Crystal, Functional, Forward activation barrier from the adsorbed reactant [eV]
decomposition of surface-bound COOH to surface-bound CO2 and hydrogen adatom on Ru(10-15), RPBE//rev-vdW-DF2, 1.05